Q: What does rev-vdW-DF2 give for monolayer H-MoTe2 on a polar monolayer of α-In2Se3-type Ga2Te3 (2×2 on √3×√3 cells, rotated by 30°, the polar layer strained to fit, as the polar layer's dipole switches from away from H-MoTe2 to toward it) (remark: not checked against measurements; rough, as the gap is nearly or fully closed)?
A: The change in the vacuum electrostatic potential offset V_top − V_bottom is 1.289 V, the change in the valence band offset (H-MoTe2's edge minus the polar layer's) is -0.558 eV, the change in the conduction band offset (H-MoTe2's edge minus the polar layer's) is -0.590 eV and the change in the mean electrostatic potential at H-MoTe2's atoms relative to the polar layer's is 0.555 V.